Within rev-vdW-DF2, Al(CH3) adsorbed on Ru(0001) (remark: this method missed its lab check) is found to have a formation energy with Al(s), CH₄(g) and H₂(g) as reference states of -1.04 eV.

Within rev-vdW-DF2, Ir(hfac)(CO) adsorbed on Ir(111) (hfac: hexafluoroacetylacetonate) (remark: this method missed its lab check) is found to have an E_f [Ir(s)/CH₄(g)/H₂O(g)/HF(g)/H₂(g) references] of 10.58 eV.